Simulation summary

crystal & space group & functional & calculated direct band gap with SOC [eV] \\
\hline
Cd2TeS & P3m1 & r2SCAN+rVV10 & 0.19 \\
tetragonal Cl$_2$F$_2$HgRb$_2$ & I4/mmm, No. 139 & r2SCAN+rVV10 & 3.74 \\
trigonal Sr$_3$Ga$_2$HfO$_8$ (strontium gallium hafnium oxide) & P$\bar{3}$m1, No. 164 & DFT-r2SCAN & 4.23 \\
orthorhombic AlO$_3$Sb & P2$_1$2$_1$2$_1$, No. 19 & r2SCAN+rVV10 & 4.41 \\
orthorhombic RbPb$_2$F$_5$ (rubidium lead fluoride) & Immm, No. 71 & DFT-r2SCAN & 4.19 \\
CsGeAsTe3 & P21/m & r2SCAN+rVV10 & 0.96 \\
Cs2TlScI6 & R-3 & r2SCAN+rVV10 & 2.41 \\
Na2SrHgBr6 & R3 & r2SCAN+rVV10 & 2.79 \\